First-principles data

When KBe4As2Se2 (Amm2, #38) is calculated with rev-vdW-DF2, the formation energy per atom is -0.49 eV/atom. When FeVF4 (P2_1/c, #14) is calculated with r2SCAN+U, the maximum local moment m_max is 3.46 μ_B, the Js is 0.00 T and the magnetic energy difference ΔE = E_other − EFM (lowest-energy other order) is -14 meV per magnetic atom. When Na2SiH6 (P-3m1) is calculated with r2SCAN meta-GGA, the ρ_calc is 1.57 g/cc, the E_compound − E_competing phases is -6 meV per atom and the cohesive energy per atom is 2.45 eV/atom. When ScHf9Ir3Si (P6_3/mmc, #194) is calculated with the learned potential PET-MAD (at r2SCAN's structures), the ML-potential formation energy E_form is -0.596 eV/atom, the energy in excess of the mixture or the other attempt from a machine-learned interatomic potential is 110 meV per atom and the pressure predicted by a machine-learning interatomic potential for the DFT-relaxed cell is 0.0 GPa.